{"formula": "CdSnMoO6", "sg": "P312, trigonal", "case": "(11-20) facet, 10.7 Å thick film", "xc": "HSE06@PBE", "computed band gap [eV]": 3.77}